First-principles data

Task: estimate the LDA result for C20H12N4NiS8 (P-1) (at 4 GPa).
Answer: net spin moment 0.0 Bohr magnetons per atom

Q: What does r²SCAN give for Sr2Ca2Si3GeN4 (Pm) (remark: doubtful: it includes the strain energy of another functional's geometry)?
A: The E_form is -0.8 eV per atom.

Q: What does GGA-PBEsol give for TlNO2 (thallous nitrite) (No. 152)?
A: The volume per atom is 16 Å³/atom.

Q: What does GGA-PBEsol give for CrCoLi2O4 (No. 12) (+1.5% uniaxial strain along [001])?
A: The maximum local spin moment is 2.592 μB, the E(ε) − E(0) is 1.426 meV per atom and the stress along the uniaxial loading direction (positive for tension) is 3.986 GPa.

Task: estimate the HSE06+D3 result for alpha-tungsten(VI) chloride.
Answer: calculated smallest direct gap 2.868 eV

Task: estimate the r2SCAN+rVV10 result for CSe2 (carbon diselenide) (No. 136) (at 3 GPa, started as P41212) (remark: doubtful: it includes the strain energy of another functional's geometry).
Answer: relative enthalpy ΔH vs. the P42/mnm polymorph -1.91 meV per atom

Task: estimate the GGA-PBEsol result for Sn3SiO (Cmcm).
Answer: DOS within ~0.2 eV of E_F 0.352 states/eV per atom

Q: What does GGA-PBEsol give for GaSr2BaO4F (No. 140)?
A: The E_form is -2.9 eV per atom.